First-principles data

RuVO4 (Cmmm, No. 65)
functional: LAK
mean density of states in a window of roughly ±0.2 eV centred on EF: 0.495 states/eV per atom

L10 NiCu (P4/mmm, No. 123)
functional: PBE
remark: doubtful
mean density of states in a window of roughly ±0.2 eV centred on EF: 1.216 states/eV per atom

Sn4Ge3 (C2/m, No. 12)
functional: PBE
remark: doubtful
mean density of states in a window of roughly ±0.2 eV centred on EF: 0.472 states/eV per atom

CaCu5-type LaNi5, under biaxial strain of -1.6% in the (0001) plane
functional: PW91
mean density of states in a window of roughly ±0.2 eV centred on EF: 0.926 states/eV per atom
spin polarization near the Fermi level: -33.73 %
largest on-site spin moment: 0.328 μB